Simulation summary

When the (11-20) surface of SrCdSnH2 in P3m1 (11.9 Å film) is calculated with r²SCAN, the electron affinity χ is 3.76 eV.
When a 2D slab of CaPb3I8 in P-3m1 (2 layers) is calculated with HSE06@PBE, the electron affinity χ is 3.38 eV.
We ran GGA-PBEsol on the ordered Sn0.5Ge0.5 (11-20) surface in P3m1 (4.3 Å film, hydrogen-capped) and found that its electron affinity χ is 3.46 eV.
When the YAlN2 (11-20) surface in P3m1 (5.2 Å film) is calculated with GGA-PBEsol, the electron affinity χ is 2.40 eV.
When a 2D slab of Sb2Te3 in R-3m (3 layers) is calculated with PBEsol+D3(BJ), the electron affinity χ is 4.40 eV.
We ran r²SCAN on the (11-20) surface of Pb2SeTe in R-3m (8.9 Å film) and found that its electron affinity χ is 3.68 eV.
We ran PBE+D3(BJ) on a sheet of WSSe in R3m (3 layers) (remark: doubtful) and found that its electron affinity χ is 3.28 eV.
We ran GGA-PBEsol on the ordered Ca0.5Ba0.5S (11-20) surface in R-3m (4.2 Å film) and found that its electron affinity χ is 1.69 eV.
When the Ag2CO3 (001) surface in P21/m (14.8 Å film) is calculated with GGA-PBEsol, the electron affinity χ is 5.42 eV.
When the Ga3N2As (100) surface in Imm2 (5.1 Å film) is calculated with GGA-PBEsol, the electron affinity χ is 4.29 eV.
When the wurtzite InN (11-20) surface in P63mc (3.6 Å film) is calculated with GGA-PBEsol, the electron affinity χ is 4.45 eV. As measured, InN (P63mc) has an electron affinity of 5.8 eV.
We ran GGA-PBE on the zincblende MgTe (110) surface (6.9 Å film) and found that its electron affinity χ is 3.35 eV.